Q: What does r2SCAN+rVV10 shifted to the HSE06 gap give for Fr3Hg2Cl2F5 (space group I4/mmm)?
A: The long-wavelength index of refraction is 1.75, the ε$_∞$ is 3.07, the index of refraction at 589 nm is 1.78, the long-wavelength refractive-index anisotropy is 0.074, the Δn at 589 nm is 0.081 and the V-number is 32.